DFT results

Task: estimate the transition-state theory on rev-vdW-DF2//r2SCAN+rVV10 result for the reaction BuSH → SH* + C4H9* (BuSH = butanethiol) on H/Ru(0001) (θ = 1 ML, fcc hollows) (1.01 nm² supercell, gas pressure 10 Pa) (remark: this method missed its lab check on sticking probabilities; with estimated vibrations).
Answer: log10 of the rate constant of the reaction from the adsorbed state in s⁻¹ (250 °C) -3.0

Task: estimate the DFT-PBEsol result for ScCo2Si2 (I4/mmm).
Answer: lattice constant a 3.7281 Å and lattice constant c 9.5288 Å

Task: estimate the LAK on r2SCAN geometries result for an O atom (bonded to 1 In, 1 Ga and 1 Zn; 2.70 Å from the defect) at interstitial H (charge -1; as H on metal; nearest metals Zn at 1.8 Å, In at 1.9 Å, In at 2.8 Å, Ga at 2.8 Å and In at 3.1 Å) in a-InGaZnO4 at a low density of 5.24 g/cm³ (remark: such values missed their lab check; a learned potential made the glass; usually not the lowest form at this charge; the sign means little, as η is near 1).
Answer: quadrupole coupling C_Q of ¹⁷O -4.02 MHz

Q: What does r2SCAN+rVV10 give for the fluorinated (-111) surface of monoclinic ZrO2 with 18.0 F atoms per nm² (1.33 nm² supercell with the surface rebuilt) (remark: the surface has many rebuilt forms, and lower ones may exist; the surface is metastable, as it has a lower form)?
A: The highest occupied level of the slab (relative to vacuum) is -9.77 eV and the lowest unoccupied level of the slab (relative to vacuum) is -5.14 eV.

Task: estimate the r2SCAN+rVV10//rev-vdW-DF2 result for the reaction Al(hfac)(CH3)2* → Al(hfac)(CH3)* + CH3* on Al-terminated θ-CuAl2(001) (hfac: hexafluoroacetylacetonate) (remark: this method puts whole depositions too far uphill).
Answer: reaction energy (each species adsorbed separately) -0.23 eV

Q: What does DFT (LDA) give for wurtzite Al0.75Sc0.25N with Gd on 12.5% of the cation sites (stress-free, one quasi-random Al30Sc12Gd6N48 cell, lowest unconstrained path found for polarization reversal in 48 formula units) (remark: not checked against measurements)?
A: The switching barrier is 50.1 meV per formula unit.

Q: What does r2SCAN+rVV10 give for nitrogen-doped HfO2, monoclinic P21/c polymorph, 9.38% anion-site substitution, 4.69% of O sites vacant as compensation (variable-cell relaxation to zero stress, Hf32O55N6 supercell) (remark: not checked against measurements)?
A: The shortest edge of the pseudocubic cell is 5.109 Å, the middle edge of the pseudocubic cell is 5.151 Å and the longest edge of the pseudocubic cell is 5.271 Å.

Q: What does HSE06 on r2SCAN+rVV10 geometries give for zb-ZnO:Mg with Mg on 4.17% of cation sites (unstressed, disorder represented by a single Zn46Mg2O48 quasirandom cell) (remark: not checked against measurements)?
A: The highest filled level relative to the wurtzite phase's (aligned at the anions) is 0.01 eV and the lowest empty level relative to the wurtzite phase's (aligned at the anions) is -0.11 eV.

Q: What does RPBE-D3//r2SCAN+rVV10 give for NMe2Pr adsorbed on hydroxylated α-Al2O3(0001), with 15.3 bridging OH per nm² (molecularly adsorbed at 0.73 per nm²) (remark: not checked against measurements)?
A: The adsorption energy (negative if bound) is -0.84 eV.

Q: What does DFT-HSE06 give for diffusion of interstitial In in ferroelectric orthorhombic hafnium oxide (path: the lowest for long-range travel along one line, charge +3) (remark: depends on the cell's size; not checked against measurements)?
A: The migration barrier is 2.51 eV, the migration volume (positive if pressure raises the barrier) is 0.9 Å³, the slope of the migration barrier with tensile biaxial strain in the (001) plane is 3 meV/% and the slope of the migration barrier with tensile strain under uniaxial stress along [100] is -25 meV/%.

Task: estimate the r2SCAN+rVV10//rev-vdW-DF2 result for the elementary step SiHOCH(CH2N(CH3)2)(CH3)* → SiOCH(CH2N(CH3)2)(CH3)* + H* on the (111) surface of nickel (remark: not checked against measurements).
Answer: reaction energy (each species adsorbed separately) -0.31 eV

Task: estimate the DFT-r2SCAN result for A15 Nb3Al (Pm-3n) (remark: not checked against measurements; the lattice has imaginary phonons at 295 K in one or more functionals).
Answer: Fermi surface area summed over both spins 40.5 Å⁻², mean Fermi velocity 3.03 ×10⁵ m/s and density of states at the Fermi level 1.70 states/(eV atom)

Q: What does r2SCAN+rVV10//rev-vdW-DF2 give for Ta(CH3OH)(CH3O)2(NH) adsorbed on the N-terminated (10-11) surface of ε-TaN (remark: the same calculation in rev-vdW-DF2 missed its lab check)?
A: The formation energy (against Ta(s), CH4(g), H2O(g), NH3(g) and H2(g)) is -3.01 eV.

Task: estimate the DFT-HSE06 result for a V_O filled by two H in amorphous In-Zn-O, In:Zn = 1:5 (remark: a learned potential made the glass; not checked against measurements).
Answer: standard deviation over sites of the reaction energy per H of filling the vacancy from H2 gas (charge 0 when empty and 0 when filled, Fermi level at the conduction band minimum) 0.14 eV and standard deviation over sites of the reaction energy per H of filling the vacancy from H2 gas (charge +2 when empty and 0 when filled, Fermi level at the conduction band minimum) 0.20 eV

Q: What does ωB97M(2)//PBE0-D3(BJ) give for the gas-phase reaction SiMe2Cl2 + H2O → SiMe2Cl(OH) + HCl (remark: not checked against measurements; the barrier from the reactants' complex may be much higher)?
A: The activation enthalpy at 298 K (one step, from separated reactants) is 68.4 kJ/mol.

Task: estimate the CCSD(T)//ωB97X-D3(BJ) result for the electron-attachment-induced cleavage of vapor-phase CrCl2 into neutral CrCl and the atomic chlorine anion (remark: not checked against measurements).
Answer: thermochemical threshold energy at 0 K 0.40 eV

Task: estimate the RPBE on r2SCAN geometries result for vacancy-mediated migration of Cu in N2 Ta1 Ti1 (#141) (alloy with ordered site occupancy, diffusing atom at a N lattice site, forming a pair with a missing N atom) (remark: the same calculation in r2SCAN missed its lab check).
Answer: activation energy of diffusion at a fixed vacancy concentration 1.93 eV

Task: estimate the r2SCAN+rVV10 result for the reaction O-H* + MoOCl4 → O-MoOCl3* + HCl on amorphous Ta2O5 surface bearing 4.7 OH groups per nm² (A = 1.27 nm² per cell) (remark: this method missed its lab check on barriers; a lower path may exist; a proton moves first, over the path's highest saddle; one patch of a glass that a learned potential made; the slab has a lower form).
Answer: transition-state energy of a proton's move on adsorption (relative to the separated reactants) -1.27 eV

Q: What does ωB97X-D3(BJ) give for gaseous GaCpMe2⁻ (doublet, rearranged, anion of: (cyclopentadienyl)dimethylgallium)?
A: The shortest Ga-C distance is 2.012 Å.

Task: estimate the a collision-limit estimate on r2SCAN-D4//PBE0-D3(BJ) result for the gas-phase reaction Zr(OEt)4 → Zr(OEt)3 + OEt (remark: not checked against measurements).
Answer: log10 of an upper bound on the high-pressure rate constant in s⁻¹ (200 °C) -27.7, log10 of an upper bound on the high-pressure rate constant in s⁻¹ (300 °C) -19.0 and log10 of an upper bound on the high-pressure rate constant in s⁻¹ (400 °C) -13.0

Task: estimate the scalar-relativistic LDA result for an isolated neutral Mo–Cd atom pair (lowest state found, impact parameter b = 0, vs. E_cm) (remark: not checked against measurements).
Answer: distance of closest approach (at 1 eV) 2.197 Å, distance of closest approach (at 3 eV) 2.027 Å, distance of closest approach (at 10 eV) 1.757 Å, distance of closest approach (at 30 eV) 1.483 Å, distance of closest approach (at 100 eV) 1.178 Å and distance of closest approach (at 300 eV) 0.928 Å

Q: What does r2SCAN + Boltzmann transport give for CsCl-type ScAl(110) with one adsorbed C atom per cell (128 Å² surface cell) (remark: this method missed its lab check on pure metals; the bare face reconstructs in this cell; includes a change of the whole surface's reconstruction)?
A: The diffuseness 1 - p of electron scattering (share of drift momentum lost, 0 if specular) is 0.301, the added resistivity times thickness per surface of a thick film (averaged over current directions) is 11.35 μΩ cm nm, the added resistivity times thickness per surface of a thick film (current along [001]) is 11.35 μΩ cm nm, the added resistivity times thickness per surface of a thick film (current along [1-10]) is 11.36 μΩ cm nm, the diffuse-scattering cross-section per defect is 33.3 Å² and the rise in resistivity times thickness over the clean surface's, scaled to one defect per nm² is 12.56 μΩ cm nm.

Task: estimate the DLPNO-CCSD(T)/CBS//B3LYP-D4 plus ωB97M-V/SMD solvation result for the aqueous cleavage of the Si-H bond of Si(OSiH3)(SiH3)(OH)-H (a cluster model of silicon with oxygen) by F⁻ (3 further explicit waters, etchant at 1 mol/L, associative path) (remark: this method missed its lab check).
Answer: Gibbs energy barrier at 25 °C (largest rise from the reactants or any minimum reached first) 77.5 kJ/mol and log10 of the Eyring rate per bond in s⁻¹ (25 °C, 1 mol/L of etchant) -0.8

Task: estimate the r2SCAN on r2SCAN+rVV10 geometries result for a Cl atom (bonded to Ti of the surface) of reacted SiMe3Cl (split into C3H9Si (on Si and Ti) and Cl (on Ti)) on clean (001)-oriented C54 TiSi2 surface (θ = 0.64 nm⁻²) (remark: the thin slab distorts; the surface is metastable, as it has a lower form; other products may be lower).
Answer: Bader charge of Cl (ground state) -0.66 e, Bader charge of Cl (with the core hole, counting its charge) -0.02 e and adsorbate's gain of Bader electrons with the core hole (which overstates the charge transfer) 0.44